First-principles data

Compound & Symmetry & Case & Functional & Calculated E$_g$ [eV] \\
\hline
BaSrTiNbO6 & F-43m & on the lattice of BaSrZrNbO6 & HSE06 hybrid DFT & 0.00 \\